Simulation summary

[DD-RSH-CAM] InAl3As4 (P-43m), Ta on In's site, an ordered alloy (remark: a charge may not be stable): lowest stable defect charge state = -1 e
[HSE06] MgZnSe2 (P-4m2), Zn-site Cu, an ordered alloy (remark: this method missed its lab check): lowest stable defect charge state = -1 e